Calculated properties

compound & space group & functional & remark & formation energy per atom [eV atom⁻¹] & measured \\
\hline
TaNbAs2O10 & Amm2 & PBEsol & - & -1.9 & - \\
hexagonal GaNiPtHf & P$\bar{6}$m2, no. 187 & r²SCAN & - & -0.8 & - \\
cubic Sn$_3$AlPd$_2$ & Pn$\bar{3}$m, no. 224 & r²SCAN & - & -0.4 & - \\
ScCu3Ga2O6 & P-3m1 & LDA & doubtful: it includes the strain energy of another functional's geometry & -1.9 & - \\
orthorhombic TaBa$_2$RbO$_5$ & Immm, no. 71 & SevenNet-l3i5 (machine-learned potential) & - & -2.7 & - \\
Rb2HgGeSe4 & I-42m & AM05 & - & -0.8 & - \\
rhombohedral In$_5$Ga$_2$As$_3$Bi$_4$ & R3m, no. 160 & r²SCAN & - & -0.1 & - \\
trigonal ordered Zn$_{0.75}$Cd$_{0.25}$As$_2$ & P$\bar{3}$m1, no. 164 & PBEsol & - & 0.1 & - \\
rhombohedral ordered MgSe$_{0.8}$Te$_{0.2}$ & R3m, no. 160 & SevenNet-0 (machine-learned potential) & - & -1.2 & - \\
LaAu2ZnGa2 & P-3m1 & PBEsol & - & -0.5 & - \\
tetragonal AlGaSrTe$_4$ & P4/nbm, no. 125 & PBEsol & - & -0.8 & - \\
zinc-blende BeS & F$\bar{4}$3m, no. 216 & r²SCAN & - & -1.2 & formation enthalpy -1.21 eV/atom (298 K) \\
tetragonal ordered BeSn$_{0.5}$Ge$_{0.5}$P$_2$ & I$\bar{4}$, no. 82 & r²SCAN & - & -0.3 & - \\
Ga2Al2B3Sb7 & I-4m2 & PBEsol & - & 0.2 & - \\
tetragonal Pd$_2$LaBa & P4/mmm, no. 123 & r²SCAN+SOC & - & -0.7 & - \\
tetragonal Al$_3$Co$_2$Ru & P4/mmm, no. 123 & HSE06 & doubtful: it includes the strain energy of another functional's geometry & -0.6 & - \\
tetragonal GaAgTi & P4/nmm, no. 129 & PBEsol & - & -0.2 & - \\
monoclinic Na$_3$Fr$_2$I$_3$Cl$_2$ & Cm, no. 8 & HSE06 & - & -1.7 & - \\
hexagonal HfScN & P$\bar{6}$m2, no. 187 & r²SCAN+SOC & - & -1.4 & - \\
triclinic AuRbSe$_2$O$_8$ & P$\bar{1}$, no. 2 & HSE06 & - & -0.7 & - \\
tetragonal Ag$_2$IrHf & P4/mmm, no. 123 & HSE06 & doubtful: it includes the strain energy of another functional's geometry & -0.2 & - \\
monoclinic BiLaLi$_2$SeS$_3$ & Pm, no. 6 & PBEsol & - & -1.3 & - \\
rhombohedral InTi$_2$N & R$\bar{3}$m, no. 166 & r²SCAN-L & - & -1.1 & - \\
MgCrO4 & Cmcm & optPBE-vdW & - & -2.4 & MgCrO4 (phase not stated): formation enthalpy -321.1 kcal/mol (298 K) \\